Compound & Case & Method & Remark & Result \\
\hline
oxidative addition IrH(CO)$_3$(g) + CH$_4$(g) → IrH$_2$(CH$_3$)(CO)$_3$(g) & - & ωB97X-D3(BJ) & - & C···H distance for the cleaved bond in the product 2.55 Å; Mayer bond index for the cleaved C-H bond in the product 0.05; newly formed Ir–C bond distance in the product 2.15 Å; Mayer bond order of the new Ir-C bond in the product 0.80; newly formed Ir–H bond distance in the product 1.61 Å; Mayer bond order of the new Ir-H bond in the product 0.80 \\
first-order saddle point along the gas-phase abstraction path from Ti(CH$_3$)Cl$_3$ + OH to Ti(CH$_2$)Cl$_3$ + H$_2$O & doublet pathway & ωB97X-D3(BJ) & - & r(C–H) for the bond being broken 1.21 Å; C-H Mayer bond order (breaking bond) 0.64; interatomic distance R(O-H) of the incipient bond 1.33 Å; Mayer bond order between the bond-forming O and H atoms 0.35 \\
reactant complex of the gas-phase abstraction Rh(EtCp)(cod) + OH → Rh(cyclo[CH2CH2CHCHCH2CHCHCH])(EtCp) + H2O & doublet; cod: 1,5-cyclooctadiene & ωB97X-D3(BJ) & - & C-H bond length (bond that breaks during the reaction) 1.10 Å; C–H Mayer BO (bond cleaved in the reaction) 0.91; oxygen–hydrogen distance for the bond that the reaction forms 2.48 Å; Mayer bond order of the O–H bond formed in the reaction 0.03 \\
the gas-phase abstraction Cu(P(CH3)3)(acac) + Cl → Cu(P(CH2)(CH3)2)(acac) + HCl & acac: acetylacetonate & ωB97X-D3(BJ) & - & length of the first reactant's carbon–hydrogen bond undergoing reaction 1.10 Å; BO_Mayer(C–H) of the reacting bond in reactant 1 0.94; Cu Hirshfeld charge (first reactant) 0.29 e; net atomic charge on the first reactant's reaction-site C from Hirshfeld population analysis -0.17 e \\
the gas-phase abstraction Ir(Me-amd)(CO)2 + CH3 → Ir(CH3NC(CH3)NCH2)(CO)2 + CH4 & Me-amd: N,N'-dimethylacetamidinate & ωB97X-D3(BJ) & - & length of the first reactant's carbon–hydrogen bond undergoing reaction 1.10 Å; BO_Mayer(C–H) of the reacting bond in reactant 1 0.95; Ir Hirshfeld charge (first reactant) 0.06 e; net atomic charge on the first reactant's reaction-site C from Hirshfeld population analysis -0.07 e \\
oxidative addition Pt(CH$_3$)$_2$(CO)(g) + CH$_4$(g) → PtH(CH$_3$)$_3$(CO)(g) & - & ωB97X-D3(BJ) & a species has a lower, rearranged form & C···H distance for the cleaved bond in the product 2.50 Å; Mayer bond index for the cleaved C-H bond in the product 0.06; newly formed Pt–C bond distance in the product 2.13 Å; Mayer bond order of the new Pt-C bond in the product 0.82; newly formed Pt–H bond distance in the product 1.58 Å; Mayer bond order of the new Pt-H bond in the product 0.86 \\
the gas-phase abstraction Rh(EtCp)(chd) + F → Rh(cyclo[CH2CHCHCHCHCH])(EtCp) + HF & chd: 1,3-cyclohexadiene & ωB97X-D3(BJ) & - & length of the first reactant's carbon–hydrogen bond undergoing reaction 1.11 Å; BO_Mayer(C–H) of the reacting bond in reactant 1 0.94; Rh Hirshfeld charge (first reactant) 0.33 e; net atomic charge on the first reactant's reaction-site C from Hirshfeld population analysis -0.08 e \\